{"formula": "lithium tantalum niobium oxide (Li₂TaNbO₆)", "sg": "R3", "xc": "DFT (PBE)", "energy of formation [eV/atom]": -2.6}
{"formula": "CdMg₃Se₂S₂", "sg": "Cm", "case": "1 + 1 superlattice", "xc": "TPSS", "energy of formation [eV/atom]": -1.2}
{"formula": "lithium bismuth oxide (LiBiO₃)", "sg": "R-3c", "xc": "DFT (PBE)", "energy of formation [eV/atom]": -1.2}
{"formula": "BAlSb2", "sg": "P3m1", "xc": "DFT (LDA)", "energy of formation [eV/atom]": 0.3}
{"formula": "CuPt-ordered Ga2AsSb", "sg": "R3m", "xc": "AM05", "remark": "doubtful: it includes the strain energy of another functional's geometry", "energy of formation [eV/atom]": -0.2}
{"formula": "strontium hafnium tantalum oxide (Sr₂HfTaO₆)", "sg": "P4/mmm", "case": "1 + 1 superlattice", "xc": "MACE-MPA-0 (machine-learned potential)", "energy of formation [eV/atom]": -3.3}
{"formula": "palladium lead germanide (Pd₂PbGe)", "sg": "Pmn2₁", "xc": "LAK", "remark": "doubtful: it includes the strain energy of another functional's geometry", "energy of formation [eV/atom]": -0.2}
{"formula": "GaBP₂O₈", "sg": "P-4", "case": "1 + 1 superlattice", "xc": "DFT (PBEsol)", "energy of formation [eV/atom]": -2.3}
{"formula": "TaNbC2", "sg": "P-6m2", "xc": "DFT (r2SCAN)", "remark": "doubtful: it includes the strain energy of another functional's geometry", "energy of formation [eV/atom]": -0.3}
{"formula": "Ga₄SbAs₃", "sg": "P3m1", "xc": "DFT (r2SCAN)", "energy of formation [eV/atom]": -0.4}
{"formula": "In2SeS", "case": "sheet", "xc": "DFT (LDA)", "remark": "doubtful: it includes the strain energy of another functional's geometry", "energy of formation [eV/atom]": -0.5}
{"formula": "Ga₃AlP₂As₂", "sg": "Cm", "xc": "PW91", "remark": "doubtful: it includes the strain energy of another functional's geometry", "energy of formation [eV/atom]": -0.4}
{"formula": "CoPdNi2Ge2Si2", "sg": "Pm", "case": "1 + 1 superlattice", "xc": "DFT (PBE)", "remark": "doubtful: it includes the strain energy of another functional's geometry", "energy of formation [eV/atom]": -0.4}
{"formula": "tungsten chromium nitride (WCrN₂)", "sg": "P6₃/mmc", "xc": "DFT (PBE)", "remark": "doubtful: it includes the strain energy of another functional's geometry", "energy of formation [eV/atom]": -0.4}
{"formula": "NbPbSi₂C₂Sn₂", "sg": "Pm", "case": "1 + 1 superlattice", "xc": "DFT (PBEsol)", "energy of formation [eV/atom]": 0.3}
{"formula": "Hf₂S₂TeSe", "sg": "P3m1", "case": "1 + 1 superlattice", "xc": "PBE+D3(BJ)", "energy of formation [eV/atom]": -1.4}
{"formula": "intermetallic Co₆NiPd", "sg": "Pmm2", "case": "1 + 1 superlattice", "xc": "SevenNet-l3i5 (machine-learned potential)", "energy of formation [eV/atom]": 0.0}
{"formula": "Sn₂TeS₃", "sg": "C2", "xc": "DFT (PBEsol)", "energy of formation [eV/atom]": -0.2}
{"formula": "intermetallic CuAuAgIn", "sg": "P4/mmm", "case": "1 + 1 superlattice", "xc": "WC", "energy of formation [eV/atom]": 0.0}
{"formula": "TiSe2", "case": "sheet", "xc": "optB88-vdW", "remark": "doubtful: it includes the strain energy of another functional's geometry", "energy of formation [eV/atom]": -1.1}
{"formula": "MgCdSi₂P₄", "sg": "I-4", "xc": "DFT (LDA)", "remark": "doubtful: it includes the strain energy of another functional's geometry", "energy of formation [eV/atom]": -0.3}
{"formula": "hafnium zirconium niobium nitride (HfZrNb₂N₄)", "sg": "Pmc2₁", "case": "2 + 2 superlattice", "xc": "DFT (PBE)", "energy of formation [eV/atom]": -1.4}
{"formula": "MoTeSe", "sg": "R3m", "xc": "DFT (LDA)", "remark": "doubtful: it includes the strain energy of another functional's geometry", "energy of formation [eV/atom]": -0.5}
{"formula": "Pt₃SnPbTeS", "sg": "R3m", "case": "1 + 1 superlattice", "xc": "DFT (PBEsol)", "remark": "doubtful: it relaxed to a cell whose proportions differ from the given one's by over 8%", "energy of formation [eV/atom]": -0.3}